bare Si(100), with buckled dimers (p(2×2)), N atom (in C8H21N2Si; bonded to H, C and Si, and to Si of the surface) of reacted SiH2(NHtBu)2 (split into C8H21N2Si (on Si) and H (on Si)), coverage 0.42 per nm² | HSE06 ΔSCF on r²SCAN+rVV10 geometries (remark: its lab check passed, but had no case like this; other products may be lower) | core-level N 1s binding energy (from the vacuum level of the adsorbate-free surface, calibrated to one measured line): 404.78 eV
hydroxylated wurtzite ZnO(0001) (5.6 bridging OH/nm²), N atom (in C4H13N2OSn; bonded to 2 C and Sn, and to Zn of the surface) of the adsorbed product of the step O-Sn(NMe2)3* + H2O → O-Sn(NMe2)2(OH)* + HNMe2 (earlier: Sn(NMe2)4 binds at O-H and loses NMe2 as HNMe2), adsorbate coverage of 0.92 per nm² | HSE06 ΔSCF on r²SCAN+rVV10 geometries (remark: its lab check passed, but had no case like this; the slab has an unscreened polarization field; the slab's own field lowers the top's lines by roughly 0.2 eV against the substrate's; the product may have lower forms) | core-level N 1s binding energy (from the vacuum level of the adsorbate-free surface, calibrated to one measured line): 401.44 eV